Computed values

## Ga₂GeN₄Zn (Pmn2₁), temperature: 300, grain: 20, mass of: Ga, mass: 28.1
Boltzmann equation in r2SCAN, with Ga's mass set to 28.1 results
off-diagonal share of the phonon thermal conductivity at 300 K from r2SCAN Boltzmann transport with one atomic species assigned a different mass: 0.23 %
4-phonon to total scattering rate ratio τ_4ph⁻¹/τ_tot⁻¹ for heat-carrying modes with one element's mass rescaled (phonon BTE, r2SCAN, 300 K): 2.9 %
κ-weighted median phonon MFP at 300 K with mass substitution on one element (Boltzmann transport, r2SCAN meta-GGA): 698.7 nm
r2SCAN phonon thermal conductivity in the a direction at 300 K from Boltzmann transport theory with one element's mass artificially altered: 72.70 W m⁻¹ K⁻¹
r2SCAN lattice thermal conductivity κ_lat in the b direction at 300 K from the Boltzmann transport equation with one element's mass altered: 67.06 W m⁻¹ K⁻¹
c-axis lattice thermal conductivity at 300 K from the Boltzmann transport equation in r2SCAN with the atomic mass of one element altered: 77.97 W m⁻¹ K⁻¹

## chalcopyrite magnesium silicon arsenide, temperature: 300, mass of: Mg, mass: 112.4
Boltzmann equation in r2SCAN+rVV10, with Mg's mass set to 112.4 results
off-diagonal share of the phonon thermal conductivity at 300 K from r2SCAN Boltzmann transport with one atomic species assigned a different mass: 1.06 %
4-phonon to total scattering rate ratio τ_4ph⁻¹/τ_tot⁻¹ for heat-carrying modes with one element's mass rescaled (phonon BTE, r2SCAN, 300 K): 8.9 %
κ-weighted median phonon MFP at 300 K with mass substitution on one element (Boltzmann transport, r2SCAN meta-GGA): 230.6 nm
r2SCAN phonon thermal conductivity in the a direction at 300 K from Boltzmann transport theory with one element's mass artificially altered: 10.40 W m⁻¹ K⁻¹
r2SCAN lattice thermal conductivity κ_lat in the b direction at 300 K from the Boltzmann transport equation with one element's mass altered: 10.40 W m⁻¹ K⁻¹
c-axis lattice thermal conductivity at 300 K from the Boltzmann transport equation in r2SCAN with the atomic mass of one element altered: 9.25 W m⁻¹ K⁻¹